First-principles data

At the WC level, LaAu2Ge2 in I4/mmm shows a DOS near EF (about ±0.2 eV) of 0.288 states/eV per atom.
According to PBEsol, YRuIr in Imma (+1.5% biaxial strain parallel to (001)) has a DOS near EF (about ±0.2 eV) of 0.979 states/eV per atom, an E_strained − E_unstrained of 5.354 meV atom⁻¹ and an average in-plane stress (σxx + σyy)/2 (tensile > 0) of 3.303 GPa.
At the LDA level, Ta4Zr2C3 in P31m (lattice fixed to that of Ta4Nb2C3) shows a DOS near EF (about ±0.2 eV) of 0.698 states/eV per atom.
At the HSEsol level, Ti2SSeTe2 in P3m1 shows a DOS near EF (about ±0.2 eV) of 0.265 states/eV per atom.
According to LDA, W2N in P63/mmc (+4.5% biaxial strain in the (10-10) plane) has a DOS near EF (about ±0.2 eV) of 0.564 states/eV per atom, an E_strained − E_unstrained of 81.23 meV atom⁻¹ and an average in-plane stress (σxx + σyy)/2 (tensile > 0) of 23.22 GPa.
At the r2SCAN+rVV10 level, Ta2VCo2Ru in C2/m shows a DOS near EF (about ±0.2 eV) of 1.001 states/eV per atom.
According to LDA, Cu2CdPbSTe3 in Cm has a DOS near EF (about ±0.2 eV) of 0.272 states/eV per atom.
At the PBEsol level, HfTiBS in R3m shows a DOS near EF (about ±0.2 eV) of 0.467 states/eV per atom, a mean Fermi speed of 3.752 10⁵ m/s, a Hill shear modulus of 114.4 GPa, a VRH Young's modulus of 276.6 GPa, a C11 of 286.3 GPa and a C12 of 88.67 GPa.